{"formula": "MnNd2NiO6", "sg": "C2/m, No. 12", "xc": "r²SCAN+U", "formation energy [eV/atom]": -2.79}
{"formula": "Ba4MoO12OsScZn", "sg": "Pmmn, No. 59", "xc": "r²SCAN+U+rVV10", "formation energy [eV/atom]": -2.74}
{"formula": "BeTe2Zn", "sg": "P4/nmm, No. 129", "xc": "r²SCAN+rVV10", "formation energy [eV/atom]": -0.26}
{"formula": "CrHfSn2", "sg": "I4/mmm, No. 139", "xc": "r2SCAN meta-GGA", "formation energy [eV/atom]": -0.09}
{"formula": "ErZrSbO5", "sg": "P2/c", "xc": "r2SCAN meta-GGA", "formation energy [eV/atom]": -3.04}
{"formula": "Co3NiPdPtCu4", "sg": "P4/mmm", "xc": "r2SCAN meta-GGA", "formation energy [eV/atom]": -0.07}
{"formula": "Ca2CoFe2N3", "sg": "Cmm2", "xc": "r2SCAN meta-GGA", "formation energy [eV/atom]": -0.48}
{"formula": "O4Y3", "sg": "P21/c, No. 14", "xc": "r2SCAN meta-GGA", "formation energy [eV/atom]": -3.64}